Calculated properties

r²SCAN+rVV10 shifted to the HSE06 gap gives monoclinic RbKMnSe2S (C2/m) a n at 589 nm along the indicatrix axis 18° from the crystallographic c axis of 2.69, a refractive index along the b axis at 589 nm of 2.02 and a refractive index at 589 nm in a direction 49° from the a axis of 3.36.
r²SCAN+rVV10 shifted to the HSE06 gap gives C11H13CrNO5S (P-1) a n at 589 nm along the indicatrix axis 53° from the crystallographic c axis of 1.89, a n at 589 nm along the indicatrix axis 43° from the crystallographic c axis of 1.96 and a real part of the refractive index at 589 nm with the electric field 38° off the b axis of 2.19.
r²SCAN shifted to the HSE06 gap predicts that trigonal RbNaPdF6 (P312) has a refractive index perpendicular to the c axis at 589 nm of 1.53 and a RI at 589 nm (along c) of 1.52.
r²SCAN shifted to the HSE06 gap predicts that monoclinic Ca3Al2N4 (C2/m) has a n at 589 nm along the indicatrix axis 17° from the crystallographic c axis of 2.22, a refractive index along the b axis at 589 nm of 2.27 and a refractive index at 589 nm in a direction 58° from the a axis of 2.38.